Simulation summary

With PBEsol ΔSCF on r2SCAN geometries, we obtain for a W atom (bonded to 1 C at 1.92 Å, 2 O at 2.00 to 2.15 Å and 5 W at 2.71 to 3.40 Å; bonded to the added C; 0.3 Å outside the electrode's outer plane that the polarization points towards) at C on O's site (in the electrode's outer plane that the polarization points towards) in a stack of W(001)/Hf₀.₅Zr₀.₅O₂ (orthorhombic)/W(001) + 6.0 O/nm² (remark: atoms' shifts narrowly missed their lab check; one small model of the interface; the stack has a lower, rebuilt form; atoms move off their sites) a W 4f7/2 core-electron binding energy (CEBE) from the Fermi level, with one-line calibration to experiment of 31.57 eV, a W 4f XPS peak shift on the binding-energy scale, measured from the mean position inside the defect-free electrode of 0.52 eV, an initial-state contribution to the W 4f core-level shift relative to the mean line position inside the electrode without the defect of 0.64 eV and a W 4f BE shift due to core-hole screening, relative to the mean line inside the electrode with the defect absent of -0.12 eV. With r2SCAN ΔSCF on r2SCAN+rVV10 geometries, we obtain for a W atom (bonded to 6 Cl, and to 2 Ni and 2 Al of the surface) of intact adsorbed WCl6 on NiAl(110) (clean surface) (surface concentration Γ = 1.08 nm⁻²) (remark: its lab check passed, but had no case like this; partly dissociated, with a bond stretched by over 18%; may be in another magnetic state; its calibration, in a metal, may not carry over; at best metastable, as a reacted form is lower; less sure for a transition metal in a compound) an EB(W 4f7/2) (EF = 0, calibrated to one experimental line) of 32.43 eV. With r2SCAN ΔSCF on r2SCAN+rVV10 geometries, we obtain for a surface W atom (bonded to 10 W, and to N of the adsorbate; 0.1 Å above the adsorbate-free surface's top heavy atom; one of 3 alike) beside intact adsorbed benzotriazole on bare W(110) (coverage 0.88 per nm²) (remark: its lab check passed, but had no case like this) an EB(W 4f7/2) (EF = 0, calibrated to one experimental line) of 31.33 eV, a W 4f7/2 core-level shift with respect to the substrate line of -0.06 eV, a W 4f7/2 BE shift from the substrate line (initial-state part only) of 0.08 eV and a screening component of the substrate-referenced tungsten 4f7/2 binding-energy shift of -0.14 eV. Calculations on a W atom (in F4W; bonded to 4 F, and to 2 O of the surface) of the adsorbed product of the step O-H* + O-WF5* → (O)2WF4* + HF (earlier: WF6 binds at O-H and loses F as HF) on non-crystalline InGaZnO₄ carrying 6.9 OH per nm² of surface (surface concentration Γ = 0.86 nm⁻²) with HSE06 ΔSCF on r2SCAN+rVV10 geometries (remark: its lab check passed, but had no case like this; one small patch, and a learned potential made the glass; the surface is metastable, as it has a lower form; its calibration, in a metal, may not carry over; the product may have lower forms; less sure, as electrons probably drifted into a level that the hole pulls down; functionals disagree widely; less sure for a transition metal in a compound) yield a BE(W 4f7/2) relative to E_vac of the surface prior to adsorption (single-line experimental calibration) of 42.28 eV.